compound & case & functional & remark & result \\
\hline
free-standing (011) slab of polar orthorhombic (Pca21) Hf$_{0.5}$Zr$_{0.5}$O$_{2}$ with 8 cation layers & polar axis c, Hf and Zr in alternate planes, with 4 H2O taken up on each face and 1 × (H⁺ taken off on the positive face and H⁺ added on the negative face) per 37 Å² cell & r2SCAN+rVV10 & the same calculation in HSE06 missed its lab check; some molecules are loosely bound and turn easily; sensitive to the arrangement of H; the k-mesh can miss a band edge & ionization energy from the bulk VBM at the positive polar surface 7.10 eV; ionization energy from the bulk VBM at the negative polar surface 5.84 eV \\
a free-standing (001) film of 3 cation layers cut from polar orthorhombic (Pca21) HfO2 & polar axis c, 1×2 cell, with 1 × (O²⁻ added on the positive face and O²⁻ taken off on the negative face) per 52 Å² cell & r2SCAN+rVV10 & not checked against measurements; it may have no barrier to the lower form; only metastable; the k-mesh can miss a band edge & ionization potential of the positively poled surface 7.99 eV; ionisation energy at the polarisation's negative face 7.22 eV; electron affinity of the positive polar surface 4.33 eV; EA (negative polar face) 3.56 eV; calculated bandgap (counting any surface states) 3.66 eV \\
free-standing (110) slab of polar orthorhombic (Pca21) ZrO$_{2}$ with 5 cation layers & polar axis c, bare & r2SCAN+rVV10 & the same calculation in HSE06 missed its lab check; the k-mesh can miss a band edge & E$_{vac}$ − E$_{VBM}$(bulk) on the side with the higher vacuum level 6.23 eV; IP (bulk VBM, lower-vacuum-level side) 6.11 eV \\